Compound; System; Method; Remark; Result
P at the Σ5 (310)[001] symmetric tilt grain boundary in bcc Mo; interstitial, 6.37 solute atoms per nm²; PBEsol + Landauer transport; "the same calculation in r2SCAN missed its lab check on pure metals' clean boundaries; the solute changed the boundary's structure; may not be converged"; "specific resistance added to the clean boundary's 0.531 fΩ m²; specific resistance 1.17 fΩ m²; mean electron reflection probability 59.7 %; Landauer conductance per area 0.5102 ×10¹⁵ S/m²"
hcp Ru asymmetric 64° GB (8 -9 1 12)/(3 2 -5 -18) with interstitial O; MLIP stability rank 64/159 (rank 1 most stable), solute coverage 0.8 atoms/nm²; PBEsol + Landauer transport; the same calculation in r2SCAN missed its lab check on pure metals' clean boundaries; "specific resistance added to the clean boundary's -0.005 fΩ m²; specific resistance 0.687 fΩ m²; mean electron reflection probability (incident from the (8 -9 1 12) grain) 53.2 %; mean electron reflection probability (incident from the (3 2 -5 -18) grain) 55.1 %; Landauer conductance per area 0.7878 ×10¹⁵ S/m²"